Cd4Te3Se [P-43m], +0.8% biaxial strain in the (001) plane by PBEsol → V/N 32.5 A^3/atom
AgBCdHgSe4 [I-4] by r2SCAN → V/N 24.0 A^3/atom
Ta4ReWMnCu [Pmm2] by r2SCAN → V/N 15.6 A^3/atom
In$_3$As$_2$Sb [#71] by PBEsol → V/N 24.3 A^3/atom
La$_4$HF$_3$Cl$_8$ [#44], P = 1 GPa by HSE06+D3 → V/N 23.1 A^3/atom
TiCo$_4$Pt [#216], -0.5% (111) biaxial strain by EAM (force field) → V/N 12.5 A^3/atom
Cu$_2$PbSe$_2$Te [#44] by PET-OMat-S (machine-learned potential) → V/N 26.5 A^3/atom
Nb$_3$VPt$_4$Si$_4$ [#6] by PBEsol → V/N 14.7 A^3/atom
Sn$_4$Ge$_2$Se$_3$Te$_3$ [#10], +1% (001) biaxial strain by PET-MAD-S 1.6 (machine-learned potential) → V/N 28.3 A^3/atom
TlVF$_8$ [#38] by r2SCAN → V/N 13.3 A^3/atom
MgAgAs-type TiPtGe, +2.4% (110) biaxial strain by WC → V/N 17.8 A^3/atom
GeSi$_7$ [#8] by Tersoff (force field) → V/N 20.3 A^3/atom